Computed values

crystal	space group	system	method	remark	result
Mn + Pb system (two neutral atoms in free space)	-	lowest-energy state found, with respect to the isolated atoms	scalar-relativistic LDA	not checked against measurements	interaction energy at a separation of 0.35 Å 7408.0 eV; interaction energy at a separation of 0.4 Å 5052.1 eV; interaction energy at a separation of 0.45 Å 3570.5 eV; interaction energy at a separation of 0.5 Å 2589.6 eV; interaction energy at a separation of 0.6 Å 1403.1 eV; interaction energy at a separation of 0.7 Å 786.4 eV
CO₂* on NiSi(010) (Ni/Si termination, cell with b < a < c)	-	-	rev-vdW-DF2	-	shortest O–Si bond length between adsorbate and surface 1.70 Å; shortest C–Si bond length between adsorbate and surface 1.97 Å; longest intra-adsorbate O-C bond length 1.39 Å
EtCp* → cyclo[C(CHCH₃)CHCHCHCH]* + H* on Ir(211)	-	-	harmonic transition-state theory on optB88-vdW//rev-vdW-DF2	the same calculation in rev-vdW-DF2 missed its lab check on barriers; the barrier may be too low, as DFT didn't follow the whole path	log10(k_1/s⁻¹), forward step, T = 200 °C 10.1; log10(k_1/s⁻¹), forward step, T = 300 °C 10.6; log10(k_1/s⁻¹), forward step, T = 400 °C 10.9; log10(k_rev/s⁻¹) at 300 °C, per site at unit coverages 5.7
SiGe (F-43m) with B replacing 3.7% of the Si atoms (8.7×10²⁰ cm⁻³)	-	non-SOC calculation, ordered alloy host at its undoped r2SCAN lattice constants, periodic neutral impurity array	r2SCAN	the same calculation in HSE06 missed its lab check	conductivity effective mass of the undoped host with the same number of holes in the rigid-band model 0.325 m_0; unscreened plasma frequency ħω_p (rigid-band model of the undoped host, same hole density) 1.92 eV
α-cristobalite SiO₂(101) surface with 2.4 OSi(CH3)3 and 2.4 OH groups per nm²	-	N atom (in N2O; bonded to N, and to C of the surface; accepting an H bond from O) of reacted N2O (turned into CH3N2O (with CH3 from the slab, on Si)), adsorbate coverage of 0.61 per nm²	HSE06 ΔSCF on r2SCAN+rVV10 geometries	not checked against measurements; one of several forms of this termination; other products may be lower; less sure, as electrons probably drifted into a level that the hole pulls down	N 1s core-level shift with respect to N bound to another N in gaseous N₂O -3.42 eV
bare Cu(111)	-	pentanenitrile adsorbed, 0.88 nm² cell, gas at 10 Pa	transition-state theory on optB88-vdW//r2SCAN+rVV10	not checked against measurements	base-10 logarithm of the equilibrium fractional coverage of the intact adsorbate at 250 °C, without reactions -5.8
amorphous form of In₂O₃	-	O atom (bonded to 4 In; 3.90 Å from the defect) at an O vacancy holding two H (charge 0; as two H on metals; the missing O was bonded to 4 In; nearest metals In at 1.8 Å, In at 2.4 Å, In at 2.5 Å, In at 3.1 Å and In at 3.7 Å)	r2SCAN	not checked against measurements; a learned potential made the glass; with the core hole its sign may differ	O 1s binding energy shift in the initial-state approximation, relative to the O mean in the pristine film 0.31 eV; initial-state contribution to the O 1s binding energy shift, referenced to the same atom with no defect present 0.03 eV
Sb substituting for Si at the (131) twin boundary in C54 TiSi2	-	one solute atom per 0.73 nm², with a the shortest axis and c the longest	PBEsol	not checked against measurements	segregation energy at the most stable site, relative to a substitutional site in bulk TiSi₂ (negative = favorable segregation) -0.02 eV
magnesium oxide	-	O interstitial (Oᵢ), charge +1, spin 1/2, about C2h symmetry, nucleus: Mg with 6 O at 1.97 to 2.12 Å, 2.12 Å from the atom with the most spin, mean of 2 alike	r2SCAN on HSE06 geometries	the isotropic part lacks core polarization	A_iso(²⁵Mg) 0.73 MHz; anisotropic ²⁵Mg hyperfine coupling constant b (A∥ = a + 2b) -0.42 MHz
the reaction Al(CH3)3Cl* + Rh(CO)2* → Al(CH3)2Cl* + Rh(CH3)(CO)2* on Rh(111)	-	-	harmonic transition-state theory on r2SCAN+rVV10//rev-vdW-DF2	the same calculation in rev-vdW-DF2 missed its lab check on barriers; the barrier may be too low, as DFT didn't follow the whole path; only an estimate, as no saddle converged; the slab's lower magnetic state isn't used	log10(k_rev/s⁻¹) at 300 °C, per site at unit coverages -0.9
CH₂CH(ads) → CH₂(ads) + CH(ads) on γ-TiAl(110) with Al termination	-	-	rev-vdW-DF2	-	r‡(C–C), breaking bond 2.13 Å; ν_imag of the transition state (magnitude, slab frozen) 447 cm^-1; net Bader charge on the adsorbate in the activated complex -2.53 e; ZPE difference between transition state and initial state -0.09 eV
tetragonal yttrium nickel borocarbide	I4/mmm	structure optimized with r2SCAN	PBEsol	-	v_F (Fermi-surface average) 4.33 ×10⁵ m/s
Mg + Fe system (two neutral atoms in free space)	-	lowest electronic state found, classical scattering, repulsive part of the potential, vs. center-of-mass energy	scalar-relativistic r2SCAN	not checked against measurements	momentum-transfer cross section at 100 eV 2.86 Å²; momentum-transfer cross section at 300 eV 1.63 Å²; momentum-transfer cross section at 1000 eV 0.751 Å²; momentum-transfer cross section at 3000 eV 0.345 Å²
a-Ta₂O₅ with an OH site density of 4.7 sites/nm²	-	reaction O-H* + MoO2Cl2 → O-MoO2Cl* + HCl at a full inhibitor layer of bis(dimethylamino)dimethylsilane (bound by SiMe2(NMe2)2 + H* → SiC4H12N* + C2H7N; 3.1 per nm²), supercell area of 1.27 nm²	r2SCAN+rVV10	not checked against measurements; one patch of a glass that a learned potential made; the separated products may be too high; the slab has a lower form	reaction energy from the separated reactants to the separated products 0.38 eV
gas-phase C₂F₃I fragmentation yielding CFI and CF₂	-	parent molecule: trifluoroiodoethylene	ωB97M-V//ωB97X-D3(BJ)	not checked against measurements	BDE at 0 K 3.69 eV
gaseous Ti(NMe2)3	-	-	PBE0-D3(BJ)	-	molecular dipole moment 0.00 D; E(HOMO) -4.65 eV; computed HOMO/LUMO gap, ΔE_H-L 4.00 eV; zero point energy 640.9 kJ mol⁻¹; S⦵(298 K) 517 J/(mol K); wavenumber of the strongest IR-active mode in the harmonic approximation 2966 cm^-1
a-HfO₂ with an OH site density of 6.7 sites/nm²	-	inhibitor layer of aniline (bound by aniline + OH* → C6H6N* + H2O), supercell area of 1.19 nm²	rev-vdW-DF2//r2SCAN+rVV10	r2SCAN+rVV10 missed its lab check on layers' densities and losses; one patch of a glass that a learned potential made; the full layer is unfavourable at 200 °C and 100 Pa	reaction energy per newly adsorbed molecule as the surface density rises from 3.3 to 4.2 molecules/nm² 0.74 eV; reaction energy per newly adsorbed molecule as the surface density rises from 4.2 to 5 molecules/nm² 1.39 eV
amorphous InGaZnO4 (cooled at 270 K/ps)	-	In atom (bonded to 5 O at 2.02 to 2.31 Å), defect-free, quenched sample 7	LAK on r2SCAN geometries	such values missed their lab check, which had only other elements; a learned potential made the glass	¹¹⁵In nuclear quadrupole coupling constant (C_Q) -273 MHz
gas-phase reaction Hf(NMe2)4(NCMe) → Hf(NMe2)4 + MeCN	-	NCMe: acetonitrile	PBE0-D3(BJ)	-	Hf-N internuclear distance to the outgoing ligand in the undissociated reactant 2.487 Å; summed Wiberg-Mayer bond order to the departing ligand 0.24; relaxed force constant of the cleaved bond, before cleavage 40 N/m; Bader charge of the leaving ligand in the reactant 0.01 e; electronic dissociation energy to frozen fragments 57 kJ mol⁻¹
cubic titanium carbide	Fm3̄m	Hᵢ diffusion, tunneling neglected, 1 bar H₂, assuming a dilute solution and no compound formation	PBEsol + harmonic transition-state theory on rescaled r2SCAN geometries and vibrations	not checked against measurements	log₁₀[Φ/(atoms m⁻¹ s⁻¹)] at 100 °C 4.5; log₁₀[Φ/(atoms m⁻¹ s⁻¹)] at 400 °C 11.2; log₁₀[Φ/(atoms m⁻¹ s⁻¹)] at 800 °C 14.3
rutile TiO2 with 1 Al for Ti and 1 Ta for Ti in 8 formula units	-	lowest arrangement found, (110) film clamped to the lattice of MoO2, space group Cm, the ideal rutile cell's axes a ≤ b	LDA	not checked against measurements; for one orientation of the dopants; the cell is polar, so this may be a frozen ferroelectric's response; undoped rutile TiO2 comes out much too soft; includes local shifts around the defects	ionic dipole moment per unit volume from formal charges 3.5 μC/cm²
amorphous In-Ga-Zn oxide (In:Ga:Zn = 2:3:1)	-	O atom (bonded to 1 In and 2 Ga; 2.84 Å from the defect) at interstitial H (charge -1; as H on metal; nearest metals Ga at 1.8 Å, In at 2.0 Å, Ga at 2.8 Å, Ga at 3.0 Å and Ga at 3.2 Å)	r2SCAN	not checked against measurements; a learned potential made the glass; usually not the lowest form at this charge; without the cell's charged background, about 0.2 eV higher per unit of positive charge; with the core hole its sign may differ	O 1s binding energy shift in the initial-state approximation, relative to the O mean in the pristine film 0.03 eV; initial-state contribution to the O 1s binding energy shift, referenced to the same atom with no defect present -0.24 eV
O dangling bond (backed by one Si) near the interface of SiO2 on the polar faces of 4H-SiC	-	3.3 Å into the amorphous SiO2 from interface 1, the Si face, (0001), of 4H-SiC against SiO2, total charge 0, reaction: O-H + H′2 → O-H′ + HH′	r2SCAN+rVV10 + transition-state theory with a kT/h prefactor	one path at one site in one model; the same calculation in HSE06 missed its lab check	log10 k_f (k_f in s⁻¹, ZPE-corrected) at 125 °C -27.0; log10 k_f (k_f in s⁻¹, ZPE-corrected) at 400 °C -10.5; log10 of the backward rate constant in s⁻¹, including ZPE correction, at 125 °C -27.5; log10 of the backward rate constant in s⁻¹, including ZPE correction, at 400 °C -10.8
SiHF₂Cl⁻(g) → SiHF₂⁻(g) + Cl(g)	-	-	ωB97M-V//ωB97X-D3(BJ)	not checked against measurements; the ion is at best metastable	ΔE_diss(0 K) 3.06 eV